Within rVV10, a Br<sub>I</sub> center (site 2 of 3) in ZrI<sub>2</sub>Cl in Amm2 (1 of 16 replaced) is found to have a substitution energy of -0.42 eV.
A P<sub>S</sub> center (6-fold site) in Nb<sub>3</sub>S<sub>4</sub> in P6<sub>3</sub>/m (1 of 16 replaced) was studied in DFT-HSE06, where its substitution energy equals 0.60 eV.
Within MACE-MPA-0 (machine-learned potential), Ag substituting for Cd in MgCdGe2P4 in I-4 (1 in 5) is found to have a substitution energy of 0.37 eV.
Within DFT-HSE06, a Ti<sub>In</sub> center in B2 PdIn (1 of 16 replaced) is found to have a substitution energy of 0.23 eV.
Within DFT-PBEsol, Cs substituting for K in KNaCd2Sb2 in P-3m1 (1 in 4) is found to have a substitution energy of -0.10 eV.
A Ge<sub>Sn</sub> center in HgSnAs<sub>2</sub> in I-42d (1 of 8 replaced) was studied in DFT-PBEsol, where its substitution energy equals 0.20 eV.
Within DFT-r2SCAN, Cd(Ni) in tetragonal iron platinum nickel nitride Fe2PtNiN in P4/mmm (1/6 substitution) is found to have a substitution energy of 1.66 eV.
A Pb<sub>Mo</sub> center (site 2 of 3) in Nb<sub>9</sub>Mo<sub>7</sub> in Pm-3m (1 of 14 replaced) was studied in DFT-r2SCAN, where its substitution energy equals 1.18 eV.
Sb substituting for Nb in NbMoSe2Te2 in P-6m2 (1 in 4) was studied in r2SCAN+rVV10, where its substitution energy equals 3.50 eV.
Within DFT-r2SCAN, Cu substituting for Zn in Ca3Ni2Zn2Sb4 in P-3m1 (1 in 6) is found to have a substitution energy of 0.54 eV.
Within DFT (LDA), a P<sub>O</sub> center (site 2 of 4) in Ga<sub>2</sub>GeO<sub>5</sub> in Pnnm (1 of 20 replaced) (remark: doubtful: it includes the strain energy of another functional's geometry) is found to have a substitution energy of 6.13 eV.
A Te<sub>Sn</sub> center in Sr<sub>2</sub>SnO<sub>4</sub> (strontium orthostannate) in P4<sub>2</sub>/ncm (1 of 4 replaced) was studied in r2SCAN-L (remark: doubtful: it includes the strain energy of another functional's geometry), where its substitution energy equals 3.40 eV.
Within DFT-PBEsol, an I<sub>Te</sub> center (site 2 of 7) in CdHg<sub>6</sub>Te<sub>7</sub> in Cm (1 of 21 replaced) (remark: doubtful) is found to have a substitution energy of -0.14 eV.
Within DFT-PBEsol, an Al<sub>Ge</sub> center (site 1 of 5) in VMo<sub>3</sub>Ge<sub>5</sub>Si<sub>3</sub> in Pm (1 of 10 replaced) is found to have a substitution energy of 0.27 eV.
Within r2SCAN+rVV10, Ni substituting for Ir (site 1 of 3) in Ca2Ir4InGe3 in C222 (1 in 12) is found to have a substitution energy of 0.63 eV.
Within r2SCAN+D3(BJ)-ATM, Hf substituting for Ta (site 2 of 2) in SrTa4O11 in P6322 (1 in 8) is found to have a substitution energy of 1.03 eV.
Within DFT-HSE06, a N<sub>S</sub> center in Cu<sub>2</sub>GeSSe<sub>2</sub> in Cm (1 of 6 replaced) is found to have a substitution energy of 2.11 eV.
Si substituting for Sn in Ag2HgSnSe4 in Pmn21 (1 in 4) was studied in DFT-PBEsol, where its substitution energy equals -0.18 eV.
Within DFT-HSE06, a Cl<sub>Se</sub> center (site 1 of 3) in Cd<sub>2</sub>Hg<sub>2</sub>SSe<sub>3</sub> in Pm (1 of 12 replaced) (remark: doubtful: it includes the strain energy of another functional's geometry) is found to have a substitution energy of 0.28 eV.
Within SG4, a La<sub>Sc</sub> center (site 2 of 4) in Sr<sub>3</sub>Sc<sub>4</sub>O<sub>9</sub> in R3 (1 of 8 replaced) (remark: doubtful: it includes the strain energy of another functional's geometry) is found to have a substitution energy of 0.79 eV.
A Br<sub>S</sub> center (site 1 of 3) in AgCu<sub>2</sub>PS<sub>4</sub> in Pmn2<sub>1</sub> (1 of 16 replaced) was studied in mBEEF (remark: doubtful: it includes the strain energy of another functional's geometry), where its substitution energy equals 0.90 eV.
Within DFT-PBEsol, a Ni<sub>Si</sub> center (site 3 of 3) in ordered PdGe<sub>0.25</sub>Si<sub>0.75</sub> in Pm (1 of 12 replaced) is found to have a substitution energy of 0.73 eV.
A Cu<sub>Mg</sub> center in ordered Mg<sub>0.5</sub>Zn<sub>0.5</sub>S in P-4m2 (1 of 8 replaced) was studied in DFT (LDA) (remark: doubtful: it includes the strain energy of another functional's geometry), where its substitution energy equals 2.83 eV.
Within BEEF-vdW, a Hg<sub>Ga</sub> center in Y<sub>5</sub>Ir<sub>2</sub>Ga in Fmmm (1 of 4 replaced) (remark: doubtful: it includes the strain energy of another functional's geometry) is found to have a substitution energy of 0.26 eV.
Within DFT-PBEsol, Pd substituting for Mn in L12 MnPt3 in Pm-3m (1 in 8) (remark: doubtful) is found to have a substitution energy of 1.34 eV.
Br substituting for Cl in trigonal Na3InCl6 in P-31c (1 in 24) was studied in r2SCAN+rVV10 (remark: doubtful: it includes the strain energy of another functional's geometry), where its substitution energy equals 0.39 eV.
A Hg<sub>Al</sub> center in Ba<sub>2</sub>CaAl<sub>2</sub>As<sub>4</sub> in P-1 (1 of 8 replaced) was studied in MACE-MPA-0+D3(BJ) (machine-learned potential), where its substitution energy equals 0.90 eV.
Within DFT-PBEsol, a Si<sub>Ga</sub> center in GaAl<sub>3</sub>As<sub>2</sub>Sb<sub>2</sub> in P-4m2 (1 of 4 replaced) is found to have a substitution energy of 1.31 eV.
In substituting for Pb (site 1 of 2) in Pb7SnS8 in I4/mmm (1 in 14) was studied in DFT-PBEsol, where its substitution energy equals 0.45 eV.
Within PET-OMat-S (machine-learned potential), a Cu<sub>Mg</sub> center in BaCaMg in I4mm (1 of 9 replaced) is found to have a substitution energy of 0.32 eV.
Within DFT-HSE06, H substituting for O (site 3 of 3) in MgSeO4 in Pnma (1 in 32) is found to have a substitution energy of 3.58 eV.
Within DFT-HSE06, an Ag<sub>Ni</sub> center in Ir<sub>4</sub>Ni in R-3m (1 of 7 replaced) is found to have a substitution energy of 1.08 eV.